Calculated properties

Formula	Space group	Method	Result
Sc3P	Pnma	r2SCAN	imaginary part of the dielectric constant due to interband transitions at 3 eV 6.8; imaginary part of the dielectric constant due to interband transitions at 5 eV 8.6
AmLuO6Ra2	Fm-3m, No. 225	r2SCAN	largest sphere-integrated spin magnetisation 3.99 μ_B
AsFrLi2	Pmmn, No. 59	HSE06	computed minimum direct energy gap 0.98 eV; computed SOC-corrected band gap 0.96 eV; computed minimum direct band gap with spin-orbit coupling 0.96 eV
Br4CrLi	P2/m, No. 10	HSE06	max abs(m) in Cr atomic spheres 2.93 μ_B
FeO4Ta	P2/c, No. 13	r2SCAN+U	C11 306 GPa; C12 171 GPa; C13 166 GPa; C22 311 GPa; C23 132 GPa; C33 354 GPa
B2CoO6Si	R-3, No. 148	r2SCAN+U	energy above the hull (EAH) 75 meV atom⁻¹; crystal density 4.12 g/cc
Y5CuTe4	I4/m	r2SCAN+rVV10	computed Eg 0.0 eV
Ag2CaGa6	Immm, No. 71	r2SCAN	Ca 3d PDOS at EF (states/eV/Ca atom) 0.22; Ag 4d PDOS at EF (states/eV/Ag atom) 0.12; Ga 4s PDOS at EF (states/eV/Ga atom) 0.042; Ga 4p PDOS at EF (states/eV/Ga atom) 0.40
C8H9NO6	Pc, No. 7	HSE06	computed minimum direct energy gap 5.21 eV; computed SOC-corrected band gap 5.10 eV
LaO4P	I4_1/a, No. 88	r2SCAN	oxygen electric field gradient (Vzz) 9.11 ×10²¹ V/m²; asymmetry parameter η of the O EFG tensor 0.28; O quadrupolar coupling constant CQ (absolute value) 5.64 MHz; highest-frequency O NQR line 1.67 MHz
Zr3ON	R-3	r2SCAN	mean Zr Bader volume 16.6 Å^3; mean O Bader volume 10.7 Å^3; mean N Bader volume 11.8 Å^3
AuLa5Zn4	P4/mmm, No. 123	r2SCAN	La 5d PDOS at EF (states/eV/La atom) 1.31; La 4f PDOS at EF (states/eV/La atom) 0.13; Au 5d PDOS at EF (states/eV/Au atom) 0.076; Zn 3d PDOS at EF (states/eV/Zn atom) 0.018
PbS2	Pa-3, No. 205	r2SCAN+rVV10	lead electric field gradient (Vzz) 1.01 ×10²¹ V/m²; asymmetry parameter η of the Pb EFG tensor 0.00; sulfur electric field gradient (Vzz) 23.5 ×10²¹ V/m²; asymmetry parameter η of the S EFG tensor 0.00; S quadrupolar coupling constant CQ (absolute value) 39.4 MHz; highest-frequency S NQR line 19.7 MHz
S2Sb3Te2	C2/m, No. 12	r2SCAN+rVV10	imaginary part of the dielectric constant due to interband transitions at 0.5 eV 49; imaginary part of the dielectric constant due to interband transitions at 0.75 eV 26; imaginary part of the dielectric constant due to interband transitions at 1 eV 19; imaginary part of the dielectric constant due to interband transitions at 1.25 eV 29; imaginary part of the dielectric constant due to interband transitions at 1.5 eV 28; imaginary part of the dielectric constant due to interband transitions at 2 eV 20
Mn2GeC	P63/mmc	r2SCAN	real part of the relative permittivity at 633 nm 9.1; ε″(633 nm) 28
BaO8V2Zn2	R-3, No. 148	HSE06	computed Eg 4.7 eV
Ca2Ga3Pd4Sc	P-4m2, No. 115	r2SCAN	CIELAB lightness L* 82; redness (a*) -4; CIE b* 10; CIELAB chroma C* 11
L21 GaMnNi2	-	r2SCAN	mean Bader charge on nickel atoms -0.43 e; mean Bader charge on manganese atoms 0.66 e; mean Bader charge on gallium atoms 0.21 e
EuRhIr	Imma	r2SCAN	nearest-neighbour Ir–Ir distance 2.66 angstrom; minimum rhodium–iridium bond distance d_min 2.69 angstrom; minimum europium–rhodium bond distance d_min 3.13 angstrom
ordered LiSn0.5Ge0.5Se2	Cm, No. 8	r2SCAN+rVV10	minimum germanium–selenium bond distance d_min 2.35 angstrom; minimum lithium–selenium bond distance d_min 2.56 angstrom; minimum tin–selenium bond distance d_min 2.79 angstrom
AsSbSnSr2	P2_1/m, No. 11	r2SCAN+rVV10	C11 46.5 GPa; C12 17.9 GPa; C13 24.0 GPa; C22 70.1 GPa; C23 29.9 GPa; C33 58.8 GPa
O6SnSr2V	P2_1/c, No. 14	r2SCAN+U	minimum vanadium–oxygen bond distance d_min 1.88 angstrom; minimum tin–oxygen bond distance d_min 2.02 angstrom; minimum strontium–oxygen bond distance d_min 2.53 angstrom
B3CrV	Cmcm, No. 63	r2SCAN	elastic shear modulus 241 GPa; Young's modulus 552 GPa; Poisson ratio 0.15; crystal density 5.60 g/cc; inverse volume compressibility 256 GPa; universal anisotropy factor AU 0.15
LaPtBi2	P4/nmm	r2SCAN+rVV10	unscreened Drude plasma energy 4.53 eV; minimum principal-axis bare plasma energy ħω_p,min 3.03 eV; lowest plasmon frequency 12.22 eV; localized surface plasmon resonance quality factor −ε1/ε2 at 633 nm 0.33; solar absorptance of an opaque sample 40 %; T_vis of a 10 nm film 37 %